PBE gives a (101)-oriented surface of tetragonal Cu1 O1 (P4₂/mmc) (d_slab = 10.3 Å) a surface energy of 0.57 J/m2.
r2SCAN+D4 predicts that a sheet of rhombohedral ordered In₀.₅Ga₀.₅S (R3m) (4-layer stack) has a calculated band gap of 1.22 eV.
PBEsol predicts that the (110) surface of Sb4Se3Te3 (P-1) (10.5 Å film) (remark: doubtful: the cells may differ in a second way, such as a distortion that only some of them made, so their differences needn't come from the stated change) has a distance between the film's outermost nuclei of 11.88 Å.
r2SCAN gives Zr3Ti2Si3 (P63/mcm) a lattice constant a of 7.793 Å and a lattice constant c of 5.329 Å.